r²SCAN+rVV10 predicts that IrNiGe$_2$ (#26) has a density of 11.48 g/cm³, an energy above competing phases of 25 meV/atom, a cohesive energy of 5.48 eV/atom and a states at Fermi level of 0.29 per eV per atom.
DFT-r2SCAN gives Ba2Sr2HfZr3O12 (P21) a formation energy of -3.60 eV/atom.
DFT-r2SCAN gives AgLu$_7$Ge$_4$O$_{20}$ (#14) a net magnetic moment of 0.00 μB/atom.
DFT-r2SCAN gives Sc3Zr4Ir4Cu3Sn3Sb4 (C2) a net magnetic moment of 0.00 μB/atom.
r²SCAN+rVV10 predicts that Dy$_6$H$_8$O$_3$Cl$_4$ (#156) has a volume of 14.3 Å³/atom.
DFT-r2SCAN gives Re$_2$CsO$_6$ (#65) a formation energy of -1.72 eV/atom.
DFT-PBEsol predicts that the (10$\bar{1}$0) ZnMo$_2$N surface (#194) has a surface energy of 1.98 J/m2.
r²SCAN+rVV10 predicts that InCuBaS$_3$ (#8) has a density of 4.71 g/cm³, an energy above competing phases of 73 meV/atom and a cohesive energy of 4.23 eV/atom.
DFT-HSE06 predicts that ordered Hg$_{0.25}$Zn$_{0.75}$Te (#156) has a computed band gap of 1.30 eV.
DFT-r2SCAN gives the (101) InAu$_5$Cu surface (#11) a work function of 4.68 eV.
DFT-r2SCAN gives Sc$_2$S$_3$ (#71) (no spin) a density of 2.86 g/cm³ and a cohesive energy of 5.57 eV/atom. As measured, Sc2S3 (Fddd) has a cohesive energy of 5.71 eV per atom (heats of formation). As measured, Sc2S3 (Sc2S3 type, orthorhombic, Fddd) has a density of 2.89 g/cm³ (298 K).
DFT-r2SCAN predicts that VTi$_4$N$_5$ (#71) has a formation energy of -1.81 eV/atom.